Calculated properties

With PBEsol+DMFT, we obtain for an Ir_Co center (next to 6 Co, 3 Cu and 3 Ni) in Co4Cu2Ni in R3m (25% Ir) a largest lasting moment of a d shell in the paramagnet of 1.096 μB and a largest instantaneous moment of a d shell of 1.691 μB.
Calculations on HfN2Sc (110) in P4/mmm (6.7 Å film) with HSE06 yield a density of states within about 0.2 eV of the Fermi level of 0.174 states/eV per atom.
Calculations on In5Pt in I4/mcm with vdW-DF-C09 (remark: doubtful: it includes the strain energy of another functional's geometry) yield a formation energy of -0.17 eV/atom.
With HSE06+D3(BJ), we obtain for Zr2Ti2Se5Te3 in P1 a density of states within about 0.4 eV of the Fermi level of 0.198 states/eV per atom.
With GW (G0W0@r²SCAN), we obtain for a N_O center (site 8 of 8) in NbO10Ta3 in Cm (10% N) a theoretical widest gap near the Fermi level of 2.314 eV and a theoretical gap between filled and empty levels of 2.314 eV.
With r²SCAN0, we obtain for an Ag_Zn center in K4Sb2Zn in R-3m (1 in 4) (remark: doubtful: differences from other cells or methods may come from unequal k-meshes, smearings or other settings) a theoretical widest gap near the Fermi level of 1.164 eV and a theoretical gap between filled and empty levels of 1.164 eV.
Calculations on Co3Ni2Pd in P3m1 with PBEsol yield an elastic constant C13 of 125.0 GPa, an elastic constant C33 of 419.4 GPa, an elastic constant C44 of 92.62 GPa, a largest spin moment on one atom of 1.810 μB, a Poisson's ratio (Hill average) of 0.292 and a longitudinal speed of sound in a polycrystal of 6.151 km/s.
With r²SCAN+SOC, we obtain for a neutral Ru_Ti center in IrRuSnTi in I-4m2 (32-atom cell) a density of states within about 0.4 eV of the Fermi level of 0.371 states/eV per atom.
With r²SCAN+rVV10, we obtain for Cl6Mn2Pb (10-11) in P-31m (12.4 Å film) an electron affinity of 3.71 eV.
With PBEsol+DMFT, we obtain for the (110) surface of FeCo3Ni2 in C2/m (9.6 Å film) a largest lasting moment of a d shell in the paramagnet of 2.546 μB and a largest instantaneous moment of a d shell of 2.769 μB.
Calculations on a neutral Va_As center in AlAsGa3P3 in Pmm2 (32-atom cell) with r2SCAN yield a theoretical widest gap near the Fermi level of 0.298 eV and a theoretical gap between filled and empty levels of 0.000 eV.
Calculations on B6HfSc2 in P6/mmm with PBEsol yield a bulk modulus of 221 GPa.
With r2SCAN, we obtain for Au4BaLa (100) in I-4m2 (8.4 Å film) a mean distance to the nearest neighbour of 2.887 Å, a distance between the film's outermost nuclei of 7.130 Å and a shortest distance between two atoms of 2.684 Å.
With HSE12s, we obtain for Ir4NiRu4 (110) in I4/mmm (11.3 Å film) a density of states within about 0.2 eV of the Fermi level of 0.820 states/eV per atom.
Calculations on Ge2PdRuSr in I-4m2 with PBEsol yield a bulk modulus of 95 GPa.
Calculations on Ag6As5Ba2 (101) in I4/mmm (8.9 Å film) with BEEF-vdW (remark: doubtful: it includes the strain energy of another functional's geometry) yield a surface energy of 0.56 J/m2.
Calculations on BaSe2Zn (101) in P4_2/m (4.3 Å film) with r²SCAN+SOC (remark: doubtful: it includes the strain energy of another functional's geometry) yield a surface energy of 0.36 J/m2.
Calculations on Cu4ZnAl3 in Pmma with HSE06 yield a density of states within about 0.4 eV of the Fermi level of 0.156 states/eV per atom.
With PBEsol, we obtain for a neutral Sb-on-As antisite in InGaAsSb in Pmn21 (32-atom cell, from the pure elements) a formation energy of 0.29 eV.
With HSE06, we obtain for an As_Se center in SeTe3W2 in P-3m1 (1 in 8) (remark: doubtful: it includes the strain energy of another functional's geometry) a substitution energy of 1.43 eV.
Calculations on a neutral Cd_i center in Ag3C6CdKN6 in P312 (34-atom cell, from the pure elements) with PBEsol (remark: doubtful: it relaxed to a cell whose proportions differ from the given one's by over 8%) yield a formation energy of 0.90 eV.
With HSE06, we obtain for AsCoNi (110) in F-43m (5.7 Å film) (remark: doubtful: it includes the strain energy of another functional's geometry) a surface energy of 1.38 J/m2.
Calculations on P2Pb2Se6Sn in P3 with r2SCAN yield a transverse speed of sound in a polycrystal of 1.425 km/s and an elastic Debye temperature of 155.9 K.
Calculations on an Ir_Ru center in skutterudite As12LaRu4 (1 in 8) with N12 (remark: doubtful: it includes the strain energy of another functional's geometry) yield a substitution energy of -0.74 eV.